tetragonal RbAu (rubidium auride) (space group I41md) | PBE | magnetic moment per atom: 0.00 μB per atom
Cu2ZnB2S5 (space group P1) | r2SCAN | magnetic moment per atom: 0.00 μB per atom
tetragonal CuBiO2 (space group P4/nmm) | HSE06 | magnetic moment per atom: 0.00 μB per atom
hexagonal Cd2Tb (space group P6/mmm) | r2SCAN (remark: 4f moments left out) | magnetic moment per atom: 0.05 μB per atom
rhombohedral LuLaCa2O5 (space group R3m) | r2SCAN | magnetic moment per atom: 0.00 μB per atom
BaAlO2I (space group C2221) | r2SCAN+rVV10 | magnetic moment per atom: 0.00 μB per atom
orthorhombic BaNb2O6 (barium metaniobate) (space group Pbam) | r2SCAN | magnetic moment per atom: 0.00 μB per atom
cubic ZnCo8Fe14Zr6 (space group F-43m) | r2SCAN | magnetic moment per atom: 1.51 μB per atom